[PET-OMat-S (machine-learned potential)] Rh7Zn (Fm-3m): polycrystalline longitudinal sound velocity = 5.753 km s⁻¹, polycrystalline shear wave velocity = 3.199 km s⁻¹, θD^el = 440.1 K
[r²SCAN] AlTi4W5 (P4/mmm) (remark: doubtful): polycrystalline longitudinal sound velocity = 4.699 km s⁻¹, polycrystalline shear wave velocity = 2.027 km s⁻¹, θD^el = 272.1 K
[GGA-PBEsol] Co5CuTi6 (Cmmm): polycrystalline longitudinal sound velocity = 5.860 km s⁻¹, polycrystalline shear wave velocity = 2.623 km s⁻¹, θD^el = 375.6 K
[optB88-vdW] Lu2STe (R3m): polycrystalline longitudinal sound velocity = 4.014 km s⁻¹, polycrystalline shear wave velocity = 2.286 km s⁻¹, θD^el = 265.3 K
[r²SCAN] AlCoIrMn (P4/nmm): polycrystalline longitudinal sound velocity = 5.340 km s⁻¹, polycrystalline shear wave velocity = 3.005 km s⁻¹, θD^el = 424.5 K
[PET-OMat-S (machine-learned potential)] Ir7Zr (Fm-3m): polycrystalline longitudinal sound velocity = 5.168 km s⁻¹, polycrystalline shear wave velocity = 2.996 km s⁻¹, θD^el = 400.6 K
[PET-OMat-S (machine-learned potential)] Ni3Ru (Pm-3m): polycrystalline longitudinal sound velocity = 5.705 km s⁻¹, polycrystalline shear wave velocity = 2.956 km s⁻¹, θD^el = 434.5 K
[EAM (force field)] Pt (Fm-3m): polycrystalline longitudinal sound velocity = 3.939 km s⁻¹, polycrystalline shear wave velocity = 1.320 km s⁻¹, θD^el = 181.1 K; vs measured: longitudinal speed of sound = 3.96 km/s (polycrystal, 293 K), transverse speed of sound = 1.79 km/s (ultrasonic), Debye temperature = 240 K (calorimetric, low-temperature limit)
[PET-OMat-S (machine-learned potential)] AlBInSb3 (Cc): polycrystalline longitudinal sound velocity = 4.226 km s⁻¹, polycrystalline shear wave velocity = 2.381 km s⁻¹, θD^el = 260.9 K
[GGA-PBEsol] LiRuSiV (F-43m): polycrystalline longitudinal sound velocity = 7.169 km s⁻¹, polycrystalline shear wave velocity = 3.978 km s⁻¹, θD^el = 573.5 K
[PET-OMat-S (machine-learned potential)] FK3Se (Pm-3m), same cell size and shape as K3TeF: polycrystalline longitudinal sound velocity = 3.490 km s⁻¹, polycrystalline shear wave velocity = 2.100 km s⁻¹, θD^el = 221.9 K
[GGA-PBEsol] Fe3Pd2Ni (Imma): polycrystalline longitudinal sound velocity = 5.742 km s⁻¹, polycrystalline shear wave velocity = 3.045 km s⁻¹, θD^el = 437.4 K
[GGA-PBEsol] CdCrPt2 (P4/mmm): polycrystalline longitudinal sound velocity = 4.401 km s⁻¹, polycrystalline shear wave velocity = 2.298 km s⁻¹, θD^el = 309.9 K
[PET-OMat-S+D3(BJ) (machine-learned potential)] BaHgNaSb (F-43m): polycrystalline longitudinal sound velocity = 2.662 km s⁻¹, polycrystalline shear wave velocity = 1.393 km s⁻¹, θD^el = 146.8 K
[GGA-PBEsol] Co2CuNbTi (Ama2): polycrystalline longitudinal sound velocity = 5.863 km s⁻¹, polycrystalline shear wave velocity = 2.832 km s⁻¹, θD^el = 401.0 K
[r²SCAN] RhNi3 (Pmmn): polycrystalline longitudinal sound velocity = 5.674 km s⁻¹, polycrystalline shear wave velocity = 2.682 km s⁻¹, θD^el = 398.1 K
[MACE-MPA-0 (machine-learned potential)] Ga2NSc6 (Fm-3m): polycrystalline longitudinal sound velocity = 6.034 km s⁻¹, polycrystalline shear wave velocity = 3.615 km s⁻¹, θD^el = 446.0 K
[PET-MAD-S 1.6 (machine-learned potential)] SnW3 (Pm-3n): polycrystalline longitudinal sound velocity = 4.769 km s⁻¹, polycrystalline shear wave velocity = 2.693 km s⁻¹, θD^el = 348.8 K
[r²SCAN] CoMgSc2 (P4/mmm): polycrystalline longitudinal sound velocity = 5.844 km s⁻¹, polycrystalline shear wave velocity = 3.498 km s⁻¹, θD^el = 425.8 K
[GGA-PBEsol] CrH6LiRb2 (P-3m1): polycrystalline longitudinal sound velocity = 3.394 km s⁻¹, polycrystalline shear wave velocity = 1.944 km s⁻¹, θD^el = 261.7 K
[PET-MAD-S 1.6 (machine-learned potential)] Cd3PbS4 (Pm-3m): polycrystalline longitudinal sound velocity = 4.114 km s⁻¹, polycrystalline shear wave velocity = 2.230 km s⁻¹, θD^el = 265.1 K
[PET-OMat-S (machine-learned potential)] NTiY3 (Pm-3m): polycrystalline longitudinal sound velocity = 5.160 km s⁻¹, polycrystalline shear wave velocity = 2.953 km s⁻¹, θD^el = 345.8 K
[SevenNet-0 (machine-learned potential)] Sc3Al (Pm-3m): polycrystalline longitudinal sound velocity = 5.208 km s⁻¹, polycrystalline shear wave velocity = 2.216 km s⁻¹, θD^el = 267.5 K
[SevenNet-l3i5 (machine-learned potential)] LaGa2 (Fd-3m): polycrystalline longitudinal sound velocity = 3.174 km s⁻¹, polycrystalline shear wave velocity = 1.147 km s⁻¹, θD^el = 137.6 K
[r²SCAN] Co3Fe3Ni2 (Immm): polycrystalline longitudinal sound velocity = 6.144 km s⁻¹, polycrystalline shear wave velocity = 3.261 km s⁻¹, θD^el = 484.9 K
[SevenNet-l3i5 (machine-learned potential)] AgCo4Pd (F-43m): polycrystalline longitudinal sound velocity = 5.606 km s⁻¹, polycrystalline shear wave velocity = 2.675 km s⁻¹, θD^el = 378.4 K
[PET-OMat-S (machine-learned potential)] MgNbRu2 (Fm-3m): polycrystalline longitudinal sound velocity = 5.665 km s⁻¹, polycrystalline shear wave velocity = 2.822 km s⁻¹, θD^el = 378.6 K
[PET-OMat-S (machine-learned potential)] NbRuCoAl (F-43m): polycrystalline longitudinal sound velocity = 6.043 km s⁻¹, polycrystalline shear wave velocity = 3.020 km s⁻¹, θD^el = 416.4 K
[EAM (force field)] MoTi (Fd-3m): polycrystalline longitudinal sound velocity = 5.944 km s⁻¹, polycrystalline shear wave velocity = 3.157 km s⁻¹, θD^el = 411.2 K
[GGA-PBEsol] TaTi3V6W2 (R-3m), ordered R-3m structure with 50% unlike-atom pairs: polycrystalline longitudinal sound velocity = 5.193 km s⁻¹, polycrystalline shear wave velocity = 2.164 km s⁻¹, θD^el = 295.6 K
[HSE] Ti3Ir (Immm): polycrystalline longitudinal sound velocity = 5.791 km s⁻¹, polycrystalline shear wave velocity = 3.211 km s⁻¹, θD^el = 427.3 K; vs measured: Ti3Ir (A15, Pm-3n): Debye temperature = 238 K
[SevenNet-0 (machine-learned potential)] bixbyite Ni2O3: polycrystalline longitudinal sound velocity = 5.412 km s⁻¹, polycrystalline shear wave velocity = 2.562 km s⁻¹, θD^el = 399.1 K